Simulation summary

Within r2SCAN meta-GGA, manganese incorporated on the cobalt sublattice (9-fold site) in Y₆Co₂Zn [Immm, orthorhombic] (site fraction 1/8) (remark: doubtful: the cells may be in different spin or electronic states, so their differences needn't come from the stated change) is found to have a substitutional energy of -0.1 eV. Within HSE06 hybrid DFT, zirconium incorporated on the bismuth sublattice in Ca₂BiAsO₆ [Cmc2₁, orthorhombic] (site fraction 1/4) is found to have a substitutional energy of -4.5 eV.